Simulation summary

At the r2SCAN level, the complex formed by nitrogen substituting for oxygen and sulfur substituting for oxygen in monoclinic HfO$_2$ [P2$_1$/c] (remark: N_O–S_O(+7) has rearranged away from the named sites; N_O–S_O(+7) may not be converged; the host may rearrange around N_O(+3); a level of N_O–S_O may be missing) shows an E$_b$ for N$_{\mathrm{O}}$ (q = +3) + S$_{\mathrm{O}}$ (q = +4) ⇌ (N$_{\mathrm{O}}$-S$_{\mathrm{O}}$) (q = +7) (positive if bound) of 1.23 eV.